{"formula": "rutile GeO₂", "case": "vacancy-gallium pair (V(O)–Ga(Ge)), charge 0, spin 1/2, about Cs symmetry, nucleus: Ge with 5 O at 1.86 to 1.93 Å, with the most spin", "xc": "DD-PBE0 on HSE06 geometries", "remark": "this charge is never the stable one", "⁷³Ge NQCC (eQV_zz/h) [MHz]": -18.8, "atomic spin population (Voronoi partitioning) [electrons]": 0.375}